Ta(100) (Im3̄m) on top of GeTe(112̄0) (R3m), coincidence cell 2 was studied in r2SCAN+rVV10, where its d_min (film–substrate) equals 2.61 Å and its interface dipole potential step ΔV equals -1.18 eV.
BaF₂(110) (Fm3̄m) on top of ScTaO₄(110) (P2/c), coincidence cell 2 was studied in r2SCAN+rVV10, where its separation work equals 0.603 J m⁻², its d_min (film–substrate) equals 2.12 Å and its interface dipole potential step ΔV equals -2.57 eV.
BaSnO₃(110) (Pm3̄m) with a TiSi(110) (Pnma) overlayer was studied in r2SCAN+rVV10 with HSE06 band edges (remark: this method failed a lab check: a barrier's change between two metals on one substrate), where its E_c − E_F at the interface equals -0.443 eV and its E_F − E_v at the interface equals 3.03 eV.
H₃Zr (space group Pm3̄n) was studied in r2SCAN (remark: the crystal is unstable), where its energy liberated by reaction with solid Al equals 1.14 eV per Al atom.
Within r2SCAN+rVV10 with HSE06 band edges, the Pd(100)/ML WSSe (Se side down) contact (remark: this method failed a lab check: a barrier's change between two contacts, against spectra) is found to have an E_c − E_F at the interface of 1.25 eV and an E_F − E_v at the interface of 0.677 eV.
BaMgF₄(010) (Cmc2₁) on top of InGaO₃(112̄0) (P6₃/mmc) was studied in r2SCAN+rVV10, where its separation work equals 0.770 J m⁻², its d_min (film–substrate) equals 2.17 Å and its interface dipole potential step ΔV equals 0.0327 eV.
As₃Ca₂MgMn₃O₃Tb (space group P4/nmm) was studied in r2SCAN, where its volumetric mass density equals 5.40 g/cm³ and its energy relative to competing phases equals 38 meV atom⁻¹.
CaAl₄O₇(110) (C2/c) on CaGa₄O₇(110) (C2/c), coincidence cell 2 was studied in r2SCAN+rVV10 with HSE06 band edges, where its VBO (CaAl₄O₇ − CaGa₄O₇) equals -0.0290 eV and its CBO (CaAl₄O₇ − CaGa₄O₇) equals 1.37 eV.
Ti(101̄0) (P6₃/mmc) on top of CaGa₄O₇(100) (C2/c) was studied in r2SCAN+rVV10 (remark: this method failed a lab check: work of separation), where its separation work equals 5.11 J m⁻².
Cs₂PbCl₆(111) (Fm3̄m) with a MoTe₂(001) (P2₁/m) overlayer was studied in r2SCAN+rVV10 with HSE06 band edges (remark: this method failed a lab check: a barrier's change between two metals on one substrate), where its E_c − E_F at the interface equals 0.150 eV and its E_F − E_v at the interface equals 2.27 eV.
PbI₂(0001) (P6₃mc) [4H polytype] on top of ZrGeTe₄(010) (Cmc2₁) was studied in r2SCAN+rVV10, where its separation work equals 0.155 J m⁻², its d_min (film–substrate) equals 3.77 Å and its interface dipole potential step ΔV equals -0.0223 eV.
Within r2SCAN+rVV10 with HSE06 band edges, ZnIn₂Se₄(100) (I4̄) on ZnSe(110) (F4̄3m) is found to have a VBO (ZnIn₂Se₄ − ZnSe) of 0.0181 eV and a CBO (ZnIn₂Se₄ − ZnSe) of -0.507 eV.